Simulation summary

With LAK on r²SCAN geometries, we obtain for a Zn atom (bonded to 5 O; 3.04 Å from the defect) at interstitial H (charge -1; as H on metal; nearest metals Ga at 1.6 Å, Zn at 1.7 Å, In at 2.9 Å, Zn at 3.0 Å and Zn at 3.5 Å) in amorphous InGaZnO4 (remark: such values missed their lab check; a learned potential made the glass; usually not the lowest form at this charge; includes a lasting rearrangement of the glass) a ⁶⁷Zn quadrupolar coupling constant C_Q of 20.5 MHz.